With RPBE//r²SCAN+rVV10, we obtain for the etch step (*O)2Si(OH)2 + HF(g) + HF(g) → (*O)SiF(OH)2 + *OH + HF(g) (HF breaking the Si-O back bond, with a second HF as the proton's relay) on OH-covered amorphous SiO₂ (4.1 nm⁻²) (initial first coordination shell of one Si: four O neighbors at 1.60, 1.63, 1.64, 1.64 Å, in-plane cell area 1.45 nm²) (remark: r2SCAN+rVV10 missed its lab check on barriers; a higher saddle may lie on the way; one patch of a glass that a learned potential made; one site of one small amorphous model; the surface is metastable, as it has a lower form) an activation barrier (from the adsorbed state) of 1.44 eV, a transition-state energy (relative to the separated reactants) of 0.88 eV and a reverse barrier (from the adsorbed products) of 1.32 eV.
Calculations on the reaction N-HfCl3* + NH3 → N-HfCl2(NH2)* + HCl (co-reactant's ligand exchange; following N-H* + HfCl4 → N-HfCl3* + HCl; the grafted Hf is bonded to one N and three NH2 of the surface) on beta-Si₃N₄ (0001) surface, 6.0 NH₂/nm² + 6.0 NH/nm² (surface supercell of 1.50 nm²) with ωB97M-V//r²SCAN+rVV10 (remark: r2SCAN+rVV10 missed its lab check on barriers) yield an activation barrier (largest rise from a minimum to a saddle) of 1.34 eV.
Calculations on the reaction S-H* + Si2Cl6 → S-Si(SiCl3)Cl2* + HCl (first ligand exchange; SiCl3 = trichlorosilyl) on Ge(100)-(2×1), with one SH and one H on each dimer, and every SH on the same side of the row (1.28 nm² cell) with rev-vdW-DF2//r²SCAN+rVV10 (remark: r2SCAN+rVV10 missed its lab check on barriers) yield an activation barrier (from the adsorbed state) of 0.83 eV, a transition-state energy (relative to the separated reactants) of 0.45 eV, a reverse barrier (from the adsorbed products) of 0.30 eV and an overall barrier (largest rise from any state to a later one, desorption included) of 0.83 eV.
Calculations on the etch step (*O)2(*SiCl)SiCl + Cl(g) → (*O)(*SiCl)SiCl2 + *O• (Cl• breaking the Si-O back bond, from the Si side; O inserted in two of its back bonds) on (2×1)-reconstructed Si(100) carrying one Cl on every dimer atom (cell area 1.18 nm²) with rev-vdW-DF2//r²SCAN+rVV10 (remark: r2SCAN+rVV10 missed its lab check on barriers; a lower path may exist; any barrier to the etchant's arrival is left out; its electronic state is in doubt; other bonds change too; semilocal DFT tends to lower or remove radicals' barriers; the saddle covers only a later part of the step) yield an activation barrier (from the start of the path) of 0.23 eV.
With ωB97M-V//r²SCAN+rVV10, we obtain for the ligand transfer F* + PCl3 → Cl* + PFCl2, which hands Cl to a top Hf atom (originally bonded to 5 F and 3 O) on fluorinated (1̄11)-oriented slab of monoclinic HfO₂ with 18.3 × 10¹⁴ fluorine atoms per cm² (cell area 1.31 nm²) (remark: r2SCAN+rVV10 missed its lab check on barriers; a lower path may exist; the starting site has a lower form; the surface is metastable, as it has a lower form) an activation barrier (from the adsorbed state) of 1.56 eV, a transition-state energy (relative to the separated reactants) of 0.98 eV and a reverse barrier (from the adsorbed products) of 1.00 eV.
Calculations on the reaction H* + H* → H2(g) (recombinative desorption) at neighbouring atoms of two dimers in one row (Ge-H and Si-H) on H/Ge(001)-(2×1) (surface supercell of 2.56 nm²) with rev-vdW-DF2//r²SCAN+rVV10 (remark: r2SCAN+rVV10 missed its lab check on barriers) yield an activation barrier of 1.64 eV, a reverse barrier (from the adsorbed products) of -0.07 eV and an overall barrier (largest rise from any state to a later one, desorption included) of 1.78 eV.